DFT results

Within DFT (PBEsol), HfZrTi2Nb4Ge4 (Amm2) (P = 4 GPa) is found to have a density of states within about 0.4 eV of the Fermi level of 0.530 states/eV per atom. Within DFT (PBEsol), Cu9In2Ge (P4/mmm) is found to have a density of states within about 0.4 eV of the Fermi level of 0.290 states/eV per atom.